| Formula | Space group | Theory | Result | measured |
|---|---|---|---|---|
| Na<sub>3</sub>Sr<sub>2</sub>TaS<sub>6</sub> | C2/m | r2SCAN | n-type DOS effective mass 2.0 m_e; effective conduction band density of states (300 K) 7e+19 per cm³; CB1–CB2 separation 0.16 eV; hole eff. mass 1.6 m_e; m<sub>h</sub>* (DOS) 4.7 m_e; effective density of states in the valence band at 300 K 2.5e+20 per cm³ | - |
| RaSrInSbO<sub>6</sub> | F-43m | r2SCAN | n-type DOS effective mass 0.21 m_e; effective conduction band density of states (300 K) 2.4e+18 per cm³; CB1–CB2 separation 4.18 eV; hole eff. mass 2.1 m_e; m<sub>h</sub>* (DOS) 7.1 m_e; effective density of states in the valence band at 300 K 4.7e+20 per cm³ | - |
| chalcopyrite CuGaSe<sub>2</sub> | - | r2SCAN | n-type DOS effective mass 0.084 m_e; effective conduction band density of states (300 K) 6.1e+17 per cm³; CB1–CB2 separation 1.49 eV; hole eff. mass 0.63 m_e; m<sub>h</sub>* (DOS) 0.74 m_e; effective density of states in the valence band at 300 K 1.6e+19 per cm³ | hole mass 1.2 m_e |
| HgCoPuO<sub>6</sub> | P-31c | r²SCAN+U | n-type DOS effective mass 5.2 m_e; effective conduction band density of states (300 K) 3e+20 per cm³; energy separation to the next conduction band of the same spin 0.09 eV; hole eff. mass 1.9 m_e; m<sub>h</sub>* (DOS) 3.3 m_e; effective density of states in the valence band at 300 K 1.5e+20 per cm³ | - |
| CsTiP<sub>2</sub>O<sub>7</sub> | P2<sub>1</sub>/c | r²SCAN+U | n-type DOS effective mass 4.8 m_e; effective conduction band density of states (300 K) 2.6e+20 per cm³; energy separation to the next conduction band of the same spin 0.00 eV; spin splitting between the conduction band edges 0.66 eV; hole eff. mass 21 m_e; m<sub>h</sub>* (DOS) 13 m_e | - |
| LiGaUBr<sub>6</sub> | P-31c | r²SCAN+U | n-type DOS effective mass 13 m_e; effective conduction band density of states (300 K) 1.2e+21 per cm³; energy separation to the next conduction band of the same spin 0.00 eV; spin splitting between the conduction band edges 1.09 eV; hole eff. mass 1.0 m_e; m<sub>h</sub>* (DOS) 0.68 m_e | - |
| Cs<sub>2</sub>Na<sub>2</sub>CeO<sub>4</sub> | C2/m | r2SCAN | n-type DOS effective mass 21 m_e; effective conduction band density of states (300 K) 2.3e+21 per cm³; CB1–CB2 separation 0.05 eV; hole eff. mass 8.3 m_e; m<sub>h</sub>* (DOS) 14 m_e; effective density of states in the valence band at 300 K 1.3e+21 per cm³ | - |
| Li<sub>2</sub>MnSiS<sub>4</sub> | Pna2<sub>1</sub> | r2SCAN | n-type DOS effective mass 1.9 m_e; effective conduction band density of states (300 K) 6.6e+19 per cm³; energy separation to the next conduction band of the same spin 0.12 eV; hole eff. mass 5.5 m_e; m<sub>h</sub>* (DOS) 4.6 m_e; effective density of states in the valence band at 300 K 2.5e+20 per cm³ | - |
| PbNdInCl<sub>6</sub> | P-31c | r²SCAN+rVV10 | n-type DOS effective mass 7.0 m_e; effective conduction band density of states (300 K) 4.7e+20 per cm³; CB1–CB2 separation 0.00 eV; hole eff. mass 2.1 m_e; m<sub>h</sub>* (DOS) 2.7 m_e; effective density of states in the valence band at 300 K 1.1e+20 per cm³ | - |
| C<sub>5</sub>H<sub>12</sub>BrNO | P2<sub>1</sub>/m | r²SCAN+rVV10 | n-type DOS effective mass 1.9 m_e; effective conduction band density of states (300 K) 6.5e+19 per cm³; CB1–CB2 separation 0.14 eV; hole eff. mass 6.1 m_e; m<sub>h</sub>* (DOS) 17 m_e; effective density of states in the valence band at 300 K 1.7e+21 per cm³ | - |
| RbLiCrO<sub>4</sub> | P6<sub>3</sub> | r2SCAN | n-type DOS effective mass 14 m_e; effective conduction band density of states (300 K) 1.3e+21 per cm³; CB1–CB2 separation 0.00 eV; hole eff. mass 6.8 m_e; m<sub>h</sub>* (DOS) 12 m_e; effective density of states in the valence band at 300 K 1e+21 per cm³ | - |
| Gd<sub>2</sub>Cu<sub>2</sub>O<sub>2</sub>TeS | P4mm | r2SCAN | n-type DOS effective mass 0.30 m_e; effective conduction band density of states (300 K) 4.1e+18 per cm³; energy separation to the next conduction band of the same spin 0.41 eV; spin splitting between the conduction band edges 0.25 eV; hole eff. mass 0.62 m_e; m<sub>h</sub>* (DOS) 2.4 m_e | - |
| Ca<sub>2</sub>Zr<sub>7</sub>O<sub>16</sub> | R-3 | r2SCAN | n-type DOS effective mass 9.9 m_e; effective conduction band density of states (300 K) 7.8e+20 per cm³; CB1–CB2 separation 0.10 eV; hole eff. mass 3.9 m_e; m<sub>h</sub>* (DOS) 4.4 m_e; effective density of states in the valence band at 300 K 2.3e+20 per cm³ | - |
| trigonal Fe<sub>3</sub>B<sub>7</sub>O<sub>13</sub>Cl boracite | - | r²SCAN+U | n-type DOS effective mass 10 m_e; effective conduction band density of states (300 K) 8.1e+20 per cm³; energy separation to the next conduction band of the same spin 0.02 eV; m<sub>h</sub>* (DOS) 30 m_e; effective density of states in the valence band at 300 K 4.2e+21 per cm³; spacing between the uppermost valence band and the next one of like spin 0.02 eV | - |
| Hg<sub>3</sub>SnS<sub>2</sub>F<sub>6</sub> | P-3m1 | r2SCAN | n-type DOS effective mass 0.69 m_e; effective conduction band density of states (300 K) 1.4e+19 per cm³; CB1–CB2 separation 1.75 eV; hole eff. mass 4.6 m_e; m<sub>h</sub>* (DOS) 9.1 m_e; effective density of states in the valence band at 300 K 6.9e+20 per cm³ | - |
| SrAgTeBr | R-3m | r²SCAN+rVV10 | n-type DOS effective mass 0.25 m_e; effective conduction band density of states (300 K) 3.2e+18 per cm³; CB1–CB2 separation 0.22 eV; hole eff. mass 1.2 m_e; m<sub>h</sub>* (DOS) 2.4 m_e; effective density of states in the valence band at 300 K 9.5e+19 per cm³ | - |
| Mg2MnGaN4 | Pmn21 | r2SCAN | n-type DOS effective mass 2.1 m_e; effective conduction band density of states (300 K) 7.6e+19 per cm³; energy separation to the next conduction band of the same spin 0.00 eV; spin splitting between the conduction band edges 0.75 eV; hole eff. mass 1.6 m_e; m<sub>h</sub>* (DOS) 1.2 m_e | - |
| CoGa<sub>2</sub>TeO<sub>8</sub> | Cmmm | r²SCAN+U | n-type DOS effective mass 11 m_e; effective conduction band density of states (300 K) 9.7e+20 per cm³; energy separation to the next conduction band of the same spin 0.17 eV; hole eff. mass 1.7 m_e; m<sub>h</sub>* (DOS) 1.7 m_e; effective density of states in the valence band at 300 K 5.4e+19 per cm³ | - |
| Ra<sub>2</sub>MnPaO<sub>6</sub> | I4/mmm | r²SCAN+U | n-type DOS effective mass 4.0 m_e; effective conduction band density of states (300 K) 2e+20 per cm³; energy separation to the next conduction band of the same spin 1.07 eV; hole eff. mass 1.2 m_e; m<sub>h</sub>* (DOS) 3.2 m_e; effective density of states in the valence band at 300 K 1.4e+20 per cm³ | - |
| CsPuGeSe<sub>3</sub> | P2<sub>1</sub>/m | r²SCAN+rVV10 | n-type DOS effective mass 1.2 m_e; effective conduction band density of states (300 K) 3.3e+19 per cm³; energy separation to the next conduction band of the same spin 0.25 eV; spin splitting between the conduction band edges 0.02 eV; hole eff. mass 5.9 m_e; m<sub>h</sub>* (DOS) 5.6 m_e | - |
| Cs2La2CeSe6 | C2/m | r²SCAN+rVV10 | n-type DOS effective mass 32 m_e; effective conduction band density of states (300 K) 4.5e+21 per cm³; CB1–CB2 separation 0.14 eV; hole eff. mass 1.9 m_e; m<sub>h</sub>* (DOS) 3.3 m_e; effective density of states in the valence band at 300 K 1.5e+20 per cm³ | - |
| Cs<sub>2</sub>MgSiS<sub>4</sub> | Fddd | r²SCAN+rVV10 | n-type DOS effective mass 0.36 m_e; effective conduction band density of states (300 K) 5.4e+18 per cm³; CB1–CB2 separation 0.11 eV; hole eff. mass 2.3 m_e; m<sub>h</sub>* (DOS) 2.8 m_e; effective density of states in the valence band at 300 K 1.2e+20 per cm³ | - |
| AgTa<sub>3</sub>O<sub>8</sub> | P2<sub>1</sub>/c | r2SCAN | n-type DOS effective mass 8.9 m_e; effective conduction band density of states (300 K) 6.7e+20 per cm³; CB1–CB2 separation 0.00 eV; hole eff. mass 5.7 m_e; m<sub>h</sub>* (DOS) 7.0 m_e; effective density of states in the valence band at 300 K 4.7e+20 per cm³ | - |
| K2NaIrO6 | Fm-3m | r2SCAN | n-type DOS effective mass 2.8 m_e; effective conduction band density of states (300 K) 1.2e+20 per cm³; CB1–CB2 separation 0.55 eV; hole eff. mass 3.7 m_e; m<sub>h</sub>* (DOS) 12 m_e; effective density of states in the valence band at 300 K 1.1e+21 per cm³ | - |